formula; system; functional; remark; ZPE correction to the activation energy from the adsorbed state [eV]; zero-point correction to the barrier measured from the separated reactants [eV]; ΔZPE for co-adsorption of both molecules prior to reaction [eV]; ΔZPE of reaction (isolated reactants to isolated products) [eV]
α-SiO2 (cristobalite) (101) functionalized with 4.9 NH2 groups per nm²; etch step (*O)3SiF + HF(g) + HF(g) → (*O)2SiF2 + *OH + HF(g) (HF breaking the Si-O back bond, with a second HF as the proton's relay), 1.63 nm² cell; r2SCAN+rVV10; the surface is metastable, as it has a lower form; 0.00; 0.10; 0.10; 0.10